DFT results

Formula, Symmetry, Method, Remark, Result
Sr4Nb5O15, C2/m, r²SCAN, -, states at the Fermi level per eV per atom of its element (Sr 4d) 0.031; states at the Fermi level per eV per atom of its element (Nb 4d) 0.87; states at the Fermi level per eV per atom of its element (O 2p) 0.041
tetragonal La2Rh3IrGa4, P-4m2, r²SCAN, "metallic, and in good metals electrons carry most of the heat", bulk over shear modulus 3.58; longitudinal sound speed 4.37 km/s; transverse sound speed 1.97 km/s; mean sound speed 2.22 km/s; Debye temperature 249 K; minimum lattice thermal conductivity 0.65 W/(m K)
triclinic V2(PO4)(P2O7), P-1, r²SCAN+U, -, bulk modulus 87 GPa
tetragonal KNa4CuO2Te, P4/mmm, r²SCAN, -, distance to the next valence band 0.00 eV